Calculated properties

AgGaBr₂I₂ [P1, #1], neutral V_Ag, 30-atom cell by DFT-r2SCAN -> net spin magnetisation per cell 0.966 μB, largest on-site spin moment 0.097 μB
Cu2ZnAl2 [P2/c], Ga substituting for Zn, 1 in 6 by DFT-PBEsol -> ΔE_sub -0.11 eV
A15 Cr₃Ge, Ga_Ge, 12.5% Ga by DFT-PBEsol -> N(E) within ~0.4 eV of EF 0.735 states/eV per atom
NbRhCu₄ [F4̄3m, #216], neutral V_Cu, 24-atom cell by AM05 -> N(E) within ~0.4 eV of EF 0.445 states/eV per atom
SnSi₆ [C2/m, #12] by DFT-HSE06 -> theoretical largest Eg near the Fermi energy 0.660 eV, theoretical energy separation between the highest filled and lowest empty states 0.660 eV
Fe2Ni7 [P-31m], Co substituting for Ni (next to 6 Fe and 6 Ni), 1 in 21 by HSEsol (remark: doubtful: the cells may be in different spin or electronic states, so their differences needn't come from the stated change) -> N(E) within ~0.4 eV of EF 0.361 states/eV per atom, degree of spin polarisation around EF -46.17 %, net spin magnetisation per cell 35.99 μB, largest on-site spin moment 3.270 μB
Nb5Mo4Cu [P4/mmm] by HSE12s -> theoretical energy band gap 0.00 eV
Pt₇Ga₂Sn(100) surface [I4/mmm, #139], 4.0 Å film by mBEEF -> work function 5.26 eV
ZnCdHgO₃ [C2/m, #12] by DFT-r2SCAN (remark: doubtful: the cell and its end members may not have kept one structure) -> E_mix (ref. Cd₂HgO₃ and Zn₂HgO₃, both R3̄m) 32.88 meV/atom
CaLaNiCu [Amm2, #38] by DFT-r2SCAN -> N(E) within ~0.2 eV of EF 0.725 states/eV per atom, mean magnitude of the group velocity on the Fermi surface 3.568 10⁵ m/s
MoPt₂(100) surface [Immm, #71], 6.9 Å film by vdW-DF3-opt1 -> work function 5.13 eV
SrCuCo2F8 [Cmmm] by DFT-r2SCAN -> largest on-site spin moment 2.858 μB
Y₃Sb₂S(112̄0) surface [P3̄m1, #164], 12.5 Å film by r2SCAN+D3(BJ) -> N(E) within ~0.2 eV of EF 0.329 states/eV per atom
La₂FeAlO₆(100) surface [I4/m, #87], 10.8 Å film by WC (remark: not the ground state) -> CBM depth below vacuum 4.47 eV
Sr2Pt4AlSi3 [P-4m2], neutral Pt vacancy (site 3 of 3), 30-atom cell by rev-vdW-DF2 -> N(E) within ~0.4 eV of EF 0.448 states/eV per atom
VNi₂Al [P4/mmm, #123], neutral Al_Ni, 32-atom cell by DFT-r2SCAN -> average outward displacement of the defect's nearest neighbors 0.046 Å, maximum host-atom displacement Δr_max 0.107 Å